Compound  System  Method  Remark  Result
the gas-phase reaction MoOF4 + H2 → Mo(O)HF3 + HF  -  r²SCAN-D4//PBE0-D3(BJ)  not checked against measurements  reaction enthalpy at 298 K 125.9 kJ/mol
gas-phase reaction AlHMe2 + HF → AlMe2F + H2  -  r²SCAN-D4//PBE0-D3(BJ)  -  reaction enthalpy at 298 K -190.2 kJ/mol
gas-phase reaction HfCl4 + Si(OCH3)(OSiH3)3 → Hf(OSi(OSiH3)3)Cl3 + CH3Cl  second reactant: a molecular model of a methoxy group; surface modeled: silica  ωB97M-V//ωB97X-D3(BJ)  not checked against measurements  reaction enthalpy at 298 K -37.7 kJ/mol; Gibbs energy of reaction at 100 °C and 1 bar -24.9 kJ/mol; Gibbs energy of reaction at 200 °C and 1 bar -21.6 kJ/mol; Gibbs energy of reaction at 300 °C and 1 bar -18.5 kJ/mol; Gibbs energy of reaction at 400 °C and 1 bar -15.4 kJ/mol
gas-phase reaction Al(CH3CH(CH2)CH3)2(CH3) → Al(CH3CH(CH2)CH3)(CH3) + CH3CH(CH2)CH3  -  RPBE//PBE0-D3(BJ)  not checked against measurements  reaction enthalpy at 298 K 268.4 kJ/mol
Ni(PF3)3 + HCl → NiHCl(PF3)3 (gas phase, oxidative addition)  -  r²SCAN-D4//ωB97X-D3(BJ)  the same calculation in ωB97M-V missed its lab check on transition metals' reaction enthalpies; the path may end in a higher isomer of the product  reaction enthalpy at 298 K -53.7 kJ/mol
the gas-phase reaction cyclo[CH2CH2CH2CH2CHCH] → chd + H2  chd: 1,3-cyclohexadiene  r²SCAN+rVV10//PBE0-D3(BJ)  not checked against measurements  reaction enthalpy at 298 K 114.8 kJ/mol
the gas-phase silylation TiCpCl3 + SiH4 → Ti(SiH3)CpCl2 + HCl  -  PW6B95-D3(BJ)//ωB97X-D3(BJ)  not checked against measurements  reaction enthalpy at 298 K 133.6 kJ/mol
gas-phase reaction Al(CH2CHCH2)(N(CH3)2)2 → Al(N(CH3)2) + CH3N(CH3)CH2CHCH2  -  optB88-vdW//PBE0-D3(BJ)  not checked against measurements  reaction enthalpy at 298 K 203.2 kJ/mol
gas-phase reaction ZnCl(NHtBu) → ZnCl(NH2) + Me2C=CH2  -  PBE0-D3(BJ)  not checked against measurements  reaction enthalpy at 298 K 68.1 kJ/mol; reaction entropy at 298 K and 1 bar 171 J/(mol K)
gas-phase reaction SeH(NEt2) → SeH(NHEt) + C2H4  -  r²SCAN-D4//PBE0-D3(BJ)  not checked against measurements  reaction enthalpy at 298 K 86.5 kJ/mol
gas-phase reaction Ir(cod)Cp → Ir(cod) + Cp  cod: 1,5-cyclooctadiene  CCSD(T)//PBE0-D3(BJ)  not checked against measurements  reaction enthalpy at 298 K 484.0 kJ/mol
gas-phase reaction CH3CH2OH + SiH(OSiH3)3 → H2 + Si(OSiH3)3(OCH2CH3)  second reactant: a molecular model of a hydride; surface modeled: silica  ωB97M-V//ωB97X-D3(BJ)  not checked against measurements  reaction enthalpy at 298 K -114.4 kJ/mol; Gibbs energy of reaction at 100 °C and 1 bar -95.5 kJ/mol; Gibbs energy of reaction at 200 °C and 1 bar -89.9 kJ/mol; Gibbs energy of reaction at 300 °C and 1 bar -84.4 kJ/mol; Gibbs energy of reaction at 400 °C and 1 bar -79.1 kJ/mol
gas-phase ligand exchange via proton transfer WF6 + CH3CH(CH3)OH → W(CH3CH(CH3)O)F5 + HF  -  r²SCAN-D4//ωB97X-D3(BJ)  the same calculation in ωB97M-V missed its lab check on transition metals' reaction enthalpies  reaction enthalpy at 298 K -20.2 kJ/mol
gas-phase reaction Ru(cymene)(tmm) → Ru(cymene) + tmm  cymene: p-cymene, tmm: trimethylenemethane  ωB97M(2)//PBE0-D3(BJ)  not checked against measurements; far from the other functionals; a species has a lower, rearranged form  reaction enthalpy at 298 K 560.3 kJ/mol
the gas-phase protolysis Al(CH3)3 + HCl → Al(CH3)2Cl + CH4  -  PW6B95-D3(BJ)//ωB97X-D3(BJ)  -  reaction enthalpy at 298 K -177.8 kJ/mol
gas-phase reaction La(NEt2)3 → LaH(NEt2)2 + EtN=CHMe  -  ωB97M(2)//PBE0-D3(BJ)  not checked against measurements  reaction enthalpy at 298 K 177.9 kJ/mol